Simulation summary

When La$_{3}$Ge$_{4}$ in Cmcm, orthorhombic is calculated with r2SCAN, the number of electrons in occupied 4p states per Ge atom is 2.7 and the barycentre of the filled part of the Ge 4p band referenced to the Fermi energy is -2.06 eV.
When SrMgAu$_{2}$Ga in I-4m2, tetragonal is calculated with r2SCAN, the mean Sr Bader volume is 19.4 Å3, the mean Mg Bader volume is 6.8 Å3, the mean Au Bader volume is 32.9 Å3 and the mean Ga Bader volume is 20.0 Å3.
We ran r2SCAN+U+rVV10 shifted to the HSE06 gap on CsCoAsCl6 in C2 and found that its real part of the refractive index for E ∥ c at 589 nm is 1.90, its refractive index n$_{a}$ at 589 nm is 1.94 and its index of refraction along b at a wavelength of 589 nm is 1.95.
When CuNiSe$_{2}$ in Pc, monoclinic is calculated with r2SCAN, the ρ × λ (worst axis) is 25.2 ×10⁻¹⁶ Ω m² and the transport spin polarization is 42 %.
When EuSn$_{3}$I$_{8}$ in R-3m, rhombohedral is calculated with r2SCAN+rVV10, the number of electrons in occupied 5d states per Eu atom is 1.3, the number of electrons in occupied 4f states per Eu atom is 7.0, the centroid of the occupied Eu 4f PDOS (E$_{VBM}$ = 0) is -0.14 eV, the number of electrons in occupied 5s states per Sn atom is 2.0, the centroid of the occupied Sn 5s PDOS (E$_{VBM}$ = 0) is -7.05 eV and the number of electrons in occupied 5p states per Sn atom is 1.7.
When ordered MnAs$_{0.75}$P$_{0.25}$ in Pmm2, orthorhombic is calculated with r2SCAN, the mean Mn Bader volume is 11.3 Å3, the mean As Bader volume is 22.4 Å3 and the mean P Bader volume is 21.4 Å3.
We ran r2SCAN on the 121Sb Mössbauer parameters of AcNiSbH in P3m1, trigonal and found that its δ(Sb) relative to InSb is 1.82 mm/s, its Mössbauer quadrupole coupling of antimony is 0.62 mm/s, its antimony electric field gradient (V$_{zz}$) is -1.41 ×10²¹ V/m² and its electric field gradient asymmetry η at the antimony nucleus is 0.00.
We ran r2SCAN+rVV10 on CuZnTe2 in R3m and found that its second-order elastic constant C$_{11}$ is 86.4 GPa, its second-order elastic constant C$_{12}$ is 45.8 GPa, its second-order elastic constant C$_{13}$ is 40.9 GPa, its second-order elastic constant C$_{33}$ is 91.8 GPa, its second-order elastic constant C$_{44}$ is 13.0 GPa and its second-order elastic constant C$_{14}$ is -5.9 GPa.
We ran r2SCAN+rVV10 on AmAt$_{3}$ in R-3, rhombohedral and found that its ΔH$_{f}$ is -1.08 eV atom⁻¹.
We ran r2SCAN on Ta$_{4}$Nb$_{5}$Au in P4/mmm, tetragonal and found that its imaginary part of the interband dielectric function at 0.5 eV is 126, its imaginary part of the interband dielectric function at 0.75 eV is 68, its imaginary part of the interband dielectric function at 1 eV is 41, its imaginary part of the interband dielectric function at 1.25 eV is 34, its imaginary part of the interband dielectric function at 1.5 eV is 22 and its imaginary part of the interband dielectric function at 2 eV is 18.
When sodium amidoborane (NaBNH$_{5}$) in Pbca, orthorhombic is calculated with r2SCAN+rVV10, the second-order elastic constant C$_{11}$ is 32.7 GPa, the second-order elastic constant C$_{12}$ is 7.4 GPa, the second-order elastic constant C$_{13}$ is 10.9 GPa, the second-order elastic constant C$_{22}$ is 27.9 GPa, the second-order elastic constant C$_{23}$ is 9.7 GPa and the second-order elastic constant C$_{33}$ is 27.3 GPa.
When MgCuAl in Imma, orthorhombic is calculated with r2SCAN, the average volume per atom is 15.6 Å3/atom.